When HfZr2NbN4 (P2/m) is calculated with r2SCAN meta-GGA, the volume-normalized absorption cross section of a small nanosphere in water (400–700 nm) is 45 μm²/μm³ and the volume-normalized absorption cross section of a small nanosphere in water (700–1350 nm) is 1.4 μm²/μm³.
When Pd₄P (I4₁/a) is calculated with r2SCAN meta-GGA, the volume-normalized absorption cross section of a small nanosphere in water (400–700 nm) is 20 μm²/μm³ and the volume-normalized absorption cross section of a small nanosphere in water (700–1350 nm) is 5.0 μm²/μm³.
We ran r2SCAN meta-GGA on Al₆AuCuTh₂ (P4mm) and found that its volume-normalized absorption cross section of a small nanosphere in water (400–700 nm) is 12 μm²/μm³ and its volume-normalized absorption cross section of a small nanosphere in water (700–1350 nm) is 4.2 μm²/μm³.
When BiRhBaAs (P4/nmm) is calculated with r2SCAN+rVV10, the volume-normalized absorption cross section of a small nanosphere in water (400–700 nm) is 24 μm²/μm³ and the volume-normalized absorption cross section of a small nanosphere in water (700–1350 nm) is 4.9 μm²/μm³.
We ran r2SCAN meta-GGA on YCeS₂F₂ (P4mm) and found that its volume-normalized absorption cross section of a small nanosphere in water (400–700 nm) is 1.2 μm²/μm³ and its volume-normalized absorption cross section of a small nanosphere in water (700–1350 nm) is 0.43 μm²/μm³.
We ran r2SCAN meta-GGA on Al₄GaTi (Cmc2₁) and found that its volume-normalized absorption cross section of a small nanosphere in water (400–700 nm) is 8.5 μm²/μm³ and its volume-normalized absorption cross section of a small nanosphere in water (700–1350 nm) is 3.0 μm²/μm³.
When ZnTiSc₂C (P4/mmm) is calculated with r2SCAN meta-GGA, the volume-normalized absorption cross section of a small nanosphere in water (400–700 nm) is 13 μm²/μm³ and the volume-normalized absorption cross section of a small nanosphere in water (700–1350 nm) is 5.0 μm²/μm³.
We ran r2SCAN meta-GGA on SnZrRh₂ (Pmmn) and found that its volume-normalized absorption cross section of a small nanosphere in water (400–700 nm) is 11 μm²/μm³ and its volume-normalized absorption cross section of a small nanosphere in water (700–1350 nm) is 5.4 μm²/μm³.
When Al₂GaZnSc₄ (R-3m) is calculated with r2SCAN meta-GGA, the volume-normalized absorption cross section of a small nanosphere in water (400–700 nm) is 14 μm²/μm³ and the volume-normalized absorption cross section of a small nanosphere in water (700–1350 nm) is 2.8 μm²/μm³.
We ran r2SCAN meta-GGA on Ag₂LaSrGe₂ (P-3m1) and found that its volume-normalized absorption cross section of a small nanosphere in water (400–700 nm) is 23 μm²/μm³ and its volume-normalized absorption cross section of a small nanosphere in water (700–1350 nm) is 6.2 μm²/μm³.
We ran r2SCAN meta-GGA on InNi₄Sc (F-43m) and found that its volume-normalized absorption cross section of a small nanosphere in water (400–700 nm) is 18 μm²/μm³ and its volume-normalized absorption cross section of a small nanosphere in water (700–1350 nm) is 4.1 μm²/μm³.
We ran r2SCAN meta-GGA on TiS (I4₁md) and found that its volume-normalized absorption cross section of a small nanosphere in water (400–700 nm) is 15 μm²/μm³ and its volume-normalized absorption cross section of a small nanosphere in water (700–1350 nm) is 4.5 μm²/μm³.
We ran r2SCAN meta-GGA on Bi₄Au₂Pd₉ (P-3m1) and found that its volume-normalized absorption cross section of a small nanosphere in water (400–700 nm) is 15 μm²/μm³ and its volume-normalized absorption cross section of a small nanosphere in water (700–1350 nm) is 5.5 μm²/μm³.
We ran r2SCAN meta-GGA on Ga₃AgCa₃Si₂ (P-62m) and found that its volume-normalized absorption cross section of a small nanosphere in water (400–700 nm) is 14 μm²/μm³ and its volume-normalized absorption cross section of a small nanosphere in water (700–1350 nm) is 3.9 μm²/μm³.
We ran r2SCAN meta-GGA on Co4SnSb12 (Im-3) and found that its volume-normalized absorption cross section of a small nanosphere in water (400–700 nm) is 7.3 μm²/μm³ and its volume-normalized absorption cross section of a small nanosphere in water (700–1350 nm) is 2.6 μm²/μm³.
When InRuLa (Pnma) is calculated with r2SCAN meta-GGA, the volume-normalized absorption cross section of a small nanosphere in water (400–700 nm) is 13 μm²/μm³ and the volume-normalized absorption cross section of a small nanosphere in water (700–1350 nm) is 4.2 μm²/μm³.
We ran r2SCAN meta-GGA on MgY₃ (Immm) and found that its volume-normalized absorption cross section of a small nanosphere in water (400–700 nm) is 21 μm²/μm³ and its volume-normalized absorption cross section of a small nanosphere in water (700–1350 nm) is 7.1 μm²/μm³.
When SnGaZnSc (Pmmm) is calculated with r2SCAN meta-GGA, the volume-normalized absorption cross section of a small nanosphere in water (400–700 nm) is 12 μm²/μm³ and the volume-normalized absorption cross section of a small nanosphere in water (700–1350 nm) is 4.3 μm²/μm³.
We ran r2SCAN meta-GGA on TiCo2Zn (Fm-3m) and found that its volume-normalized absorption cross section of a small nanosphere in water (400–700 nm) is 9.4 μm²/μm³ and its volume-normalized absorption cross section of a small nanosphere in water (700–1350 nm) is 4.8 μm²/μm³.
We ran r2SCAN meta-GGA on CuPt₆La₂B (R-3m) and found that its volume-normalized absorption cross section of a small nanosphere in water (400–700 nm) is 16 μm²/μm³ and its volume-normalized absorption cross section of a small nanosphere in water (700–1350 nm) is 4.8 μm²/μm³.
We ran r2SCAN meta-GGA on In₃Pd₁₂Sb (P4/mmm) and found that its volume-normalized absorption cross section of a small nanosphere in water (400–700 nm) is 15 μm²/μm³ and its volume-normalized absorption cross section of a small nanosphere in water (700–1350 nm) is 3.5 μm²/μm³.
We ran r2SCAN meta-GGA on In₂Cu₂Mg (Pmmn) and found that its volume-normalized absorption cross section of a small nanosphere in water (400–700 nm) is 12 μm²/μm³ and its volume-normalized absorption cross section of a small nanosphere in water (700–1350 nm) is 4.8 μm²/μm³.
We ran r2SCAN meta-GGA on Al₆Cu₂NiCa₃ (R-3m) and found that its volume-normalized absorption cross section of a small nanosphere in water (400–700 nm) is 20 μm²/μm³ and its volume-normalized absorption cross section of a small nanosphere in water (700–1350 nm) is 4.5 μm²/μm³.
We ran r2SCAN meta-GGA on In₂Y₆ON (Fm-3m) and found that its volume-normalized absorption cross section of a small nanosphere in water (400–700 nm) is 18 μm²/μm³ and its volume-normalized absorption cross section of a small nanosphere in water (700–1350 nm) is 3.4 μm²/μm³.